Simulation summary

With harmonic transition-state theory on RPBE//rev-vdW-DF2, we obtain for Al–(Me-amd) bond cleavage in Al(Me-amd)I2* on Al-terminated Ni2Al3(10-11), giving AlI2* + Me-amd* (Me-amd: N,N'-dimethylacetamidinate) (remark: only an estimate, as no saddle converged) a log10 of the backward rate constant in s⁻¹ (300 °C, per site at unit coverages) of -5.6 and a log10 of the reaction probability per collision from the gas (300 °C) of -11.7.

Calculations on the reaction Zr(CH3O)(MeCp)(CH3)* → Zr(CH3O)(CH3)* + (MeCp)* on Si-terminated ZrSi2(021) (axes c < a < b) with optB88-vdW//rev-vdW-DF2 (remark: the same calculation in rev-vdW-DF2 missed its lab check) yield an activation barrier from the adsorbed reactant of 2.01 eV.

With r2SCAN meta-GGA, we obtain for the recoil ejection of O from the surface of initially bare MgO(100), with O replaced by 2 F at 11.4 per nm² (kick along the outward normal to the O atom, which has 4 O-Mg bonds to the surface and lies 2.09 Å below the highest atom, 1.41 nm² cell at 0 K) (remark: on a coarse k-mesh that may miss the band edges) a calculated band gap of the slab (before the kick) of 4.35 eV.

With r2SCAN meta-GGA, we obtain for rhenium diffusion via vacancies in PtAl2 (platinum dialuminide) (space group #225) (on Al's site, paired with a vacancy of Al) (remark: not checked against measurements; a structure wasn't relaxed in its final electronic state) a solute-vacancy binding energy (positive if they attract) of 0.52 eV.

Calculations on splitting of W(CH3)(CH)* into co-products W(CH)* and CH3* on the (110) face of tungsten with harmonic transition-state theory on rev-vdW-DF2 (remark: this method missed its lab check on barriers) yield a log10 of the forward rate constant in s⁻¹ (200 °C) of 6.3, a log10 of the forward rate constant in s⁻¹ (300 °C) of 7.5, a log10 of the forward rate constant in s⁻¹ (400 °C) of 8.2 and a log10 of the backward rate constant in s⁻¹ (300 °C, per site at unit coverages) of 8.7.

With LAK on r2SCAN geometries, we obtain for an O atom (bonded to 2 In and 1 Ga; 3.62 Å from the defect) at interstitial H (charge +1; as a hydroxyl; nearest metals Ga at 2.5 Å, In at 2.5 Å, Ga at 2.8 Å, Zn at 2.9 Å and In at 2.9 Å) in amorphous oxide with a metal composition of In:Ga:Zn = 2:1:3 (remark: such values missed their lab check; a learned potential made the glass) a quadrupole coupling C_Q of ¹⁷O of 5.11 MHz.

Calculations on the first transition state in the aqueous cleavage of the Si-O bond of Si(CH3)(OH)2-OSi(OH)3 (a cluster model of a low-k organosilicate) by HF with HCl (3 further explicit waters, etchant at 1 mol/L, its parts already together, associative path; at this point: Si-F forms and 2 H transfers) with ωB97M-V/SMD//B3LYP-D4 yield a Si-O Wiberg bond order (bond to the leaving group) of 0.72, an intrinsic atomic orbital charge on the central Si of 1.82 e, an intrinsic atomic orbital charge on the leaving O of -1.01 e and a Si-F Wiberg bond order (forming bond) of 0.20.

With r2SCAN ΔSCF on r2SCAN+rVV10 geometries, we obtain for a Cl atom (in Cl3Si; bonded to Si; one of 2 alike) of the adsorbed product of the step Si2Cl6 → SiCl3* + SiCl3* (SiCl3 = trichlorosilyl) on bare TiN(100) (coverage 0.86 per nm²) (remark: its lab check passed, but had no case like this; the product may have lower forms; a charge-transfer final state, so the main line may lie higher) a core-level Cl 2p3/2 binding energy (from the Fermi level, calibrated to one measured line) of 199.92 eV.